When polar orthorhombic (Pca21) Hf0.5Zr0.5O2 with Sc on 6.25% of the cation sites and compensating vacancies on 1.56% of the O sites ((111) film at -2% biaxial strain, one quasi-random Hf15Zr15Sc2O63 cell) is calculated with r²SCAN (remark: not checked against measurements), the a is 5.205 Å, the b-axis lattice parameter is 5.013 Å and the c lattice parameter is 5.066 Å.
When wurtzite ZnO with Ca on 25% of the cation sites ((0001) film at -1% biaxial strain, one quasi-random Zn36Ca12O48 cell) is calculated with r²SCAN+rVV10 (remark: not checked against measurements), the a is 3.337 Å and the c lattice parameter is 5.278 Å.
We ran DFT-LDA on rock salt GaN with Mg on 25% of the cation sites and Zr on 25% of the cation sites (stress-free, one quasi-random Ga24Mg12Zr12N48 cell) (remark: not checked against measurements) and found that its a is 4.329 Å.
When ZrO₂ in space group Pca2₁ (No. 29) ((011) film at 0% biaxial strain) is calculated with r²SCAN+rVV10 (remark: not checked against measurements), the a is 5.271 Å, the b-axis lattice parameter is 5.061 Å and the c lattice parameter is 5.083 Å.
We ran DFT-LDA on a rutile cell of 8 TiO₂ formula units in which germanium replaces 2 of the titanium atoms (one quasi-random cell, stress-free, space group Imm2, the ideal rutile cell's axes a ≤ b) (remark: not checked against measurements) and found that its lattice constant a is 4.509 Å, its unit cell parameter b is 4.509 Å, its unit cell parameter c is 2.915 Å and its cell volume per formula unit is 29.63 Å^3.
When polar orthorhombic (Pca21) Hf0.5Zr0.5O2 with Sr on 3.12% of the cation sites and compensating vacancies on 1.56% of the O sites (stress-free, one quasi-random Zr16Hf15SrO63 cell) is calculated with GGA-PBEsol (remark: not checked against measurements), the a is 5.253 Å, the b-axis lattice parameter is 5.040 Å and the c lattice parameter is 5.080 Å.
We ran GGA-PBEsol on wurtzite Al₀.₇₅Sc₀.₂₅N containing 8.33 at.% gallium relative to total cations ((0001) film at +1% biaxial strain, one quasi-random Al32Sc12Ga4N48 cell) (remark: not checked against measurements) and found that its a is 3.261 Å and its c lattice parameter is 4.965 Å.
We ran r²SCAN+rVV10 on zinc and zirconium co-doped zinc blende AlN, 4.17 at.% Zn and 4.17 at.% Zr on the cation sublattice (stress-free, one quasi-random Al44Zn2Zr2N48 cell) (remark: not checked against measurements) and found that its a is 4.401 Å.
When polar orthorhombic (Pca21) HfO2 with Zr on 25% of the cation sites (stress-free, one quasi-random Hf24Zr8O64 cell) is calculated with r²SCAN+rVV10, the a is 5.241 Å, the b-axis lattice parameter is 5.029 Å and the c lattice parameter is 5.053 Å.
We ran r²SCAN on HfOsSi (hafnium osmium silicide) in #189 (remark: the lattice has imaginary phonons at 295 K in one or more functionals) and found that its lattice constant a is 6.6002 Å and its unit-cell parameter c is 3.7196 Å.
When wurtzite Al₀.₇₅Sc₀.₂₅N carrying Hf on the cation sublattice at 8.33% site occupancy and C on the anion sublattice at 8.33% site occupancy (stress-free, one quasi-random Al32Sc12Hf4C4N44 cell) is calculated with HSE (remark: not checked against measurements), the a is 3.294 Å and the c lattice parameter is 4.951 Å.
When anatase-phase TiO₂ with nitrogen substituting for 2 of the oxygen atoms and 1 oxygen vacancy in 16 formula units (lowest arrangement found, stress-free, space group Pm, the ideal anatase cell's axes a ≤ b) is calculated with DFT-LDA (remark: not checked against measurements), the lattice constant a is 3.725 Å, the unit cell parameter b is 3.751 Å, the unit cell parameter c is 9.604 Å, the cell volume per formula unit is 33.55 Å^3 and the greatest deviation of any interaxial angle from 90° is 0.1 degrees.